First-principles data

F6 Nb1 Zn1 (space group P312, no. 149) by r2SCAN meta-GGA -> unit-cell parameter a 4.958 Å, lattice constant c 4.797 Å
L12 TaCo3 (space group Pm-3m), As substituting for Ta, 1 in 8 by r2SCAN meta-GGA -> unit-cell parameter a 3.589 Å, mean dopant-site bond length (CN = 12) 2.509 Å, relative change in mean atomic volume -0.922 %
inverse Heusler Fe2CoAl by DFT (PBEsol) -> unit-cell parameter a 5.626 Å, D_calc 7.370 g/cc, nearest-neighbor distance averaged over all atoms 2.436 Å, minimum nearest-neighbour distance 2.436 Å
InGa2P3 (space group C2/m) by r2SCAN meta-GGA -> unit-cell parameter a 13.31 Å, lattice constant b 3.930 Å, lattice constant c 11.26 Å, D_calc 4.358 g/cc, nearest-neighbor distance averaged over all atoms 2.316 Å, angle β between the conventional lattice vectors a and c 116.0 °
C1 N1 Si1 Ti3 (space group P-3m1, no. 164), germanium-on-carbon substitution (GeC), 1-in-8 replacement by r2SCAN meta-GGA -> unit-cell parameter a 3.057 Å, lattice constant c 17.73 Å, mean dopant-site bond length (CN = 6) 2.318 Å, relative change in mean atomic volume 2.678 %
Hg2Zn3S3Se2 (space group R3m) by r2SCAN meta-GGA -> unit-cell parameter a 3.991 Å, lattice constant c 50.40 Å
ZrNbSb (space group I4/mmm) by r2SCAN meta-GGA -> unit-cell parameter a 4.119 Å, lattice constant c 14.99 Å, D_calc 7.987 g/cc, nearest-neighbor distance averaged over all atoms 2.925 Å, minimum nearest-neighbour distance 2.913 Å
Ag2In2GeO6 (space group C2/m), N substituting for O (4-fold site), 1 in 18 by r2SCAN meta-GGA -> unit-cell parameter a 5.438 Å, lattice constant b 9.494 Å, lattice constant c 6.232 Å, mean dopant-site bond length (CN = 4) 2.066 Å, relative change in mean atomic volume -0.252 %
Cr1 Ni3 (space group P63/mmc, no. 194) by r2SCAN meta-GGA -> unit-cell parameter a 4.985 Å, lattice constant c 4.068 Å
Co3 Sc2 Sn2 (space group Cm, no. 8) by r2SCAN meta-GGA -> unit-cell parameter a 7.493 Å, lattice constant b 4.327 Å, lattice constant c 7.449 Å, D_calc 7.357 g/cc, nearest-neighbor distance averaged over all atoms 2.621 Å, mean separation ⟨d⟩ between cobalt and its 11 closest neighbors 2.749 Å
At1 Bi2 Lu1 O4 (space group P4/mmm, no. 123), magnesium-on-bismuth substitution (MgBi), 1-in-8 replacement by r2SCAN meta-GGA -> unit-cell parameter a 3.858 Å, lattice constant c 10.18 Å, mean dopant-site bond length (CN = 4) 2.024 Å, relative change in mean atomic volume 1.668 %
MgHN (space group Ama2), C substituting for N, 1 in 16 by r2SCAN meta-GGA -> unit-cell parameter a 5.524 Å, lattice constant b 4.603 Å, lattice constant c 4.567 Å, average distance from the impurity site to its closest neighbour 1.110 Å, relative change in mean atomic volume 1.305 %
Ge2 Si2 Ta1 Ti3 (space group Pmm2, no. 25), zirconium-on-tantalum substitution (ZrTa), 1-in-4 replacement by r2SCAN meta-GGA -> unit-cell parameter a 3.659 Å, lattice constant b 4.568 Å, lattice constant c 7.497 Å, mean dopant-site bond length (CN = 12) 2.904 Å, relative change in mean atomic volume 1.214 %
Co1 Nb1 Pb1 (space group F-43m, no. 216) by HSE06 hybrid DFT -> unit-cell parameter a 5.978 Å, D_calc 11.16 g/cc, nearest-neighbor distance averaged over all atoms 2.589 Å, mean separation ⟨d⟩ between cobalt and its 8 closest neighbors 2.589 Å
As1 Cu3 Te4 (space group I-42m, no. 121), bismuth-on-arsenic substitution (BiAs), 1-in-4 replacement by r2SCAN meta-GGA -> unit-cell parameter a 6.010 Å, lattice constant c 11.97 Å, mean dopant-site bond length (CN = 4) 2.927 Å, relative change in mean atomic volume 1.987 %
Ag3 Al2 Au3 (space group P-62m, no. 189) by DFT (PBEsol) -> unit-cell parameter a 7.223 Å, lattice constant c 2.919 Å, D_calc 12.19 g/cc, nearest-neighbor distance averaged over all atoms 2.719 Å, minimum nearest-neighbour distance 2.651 Å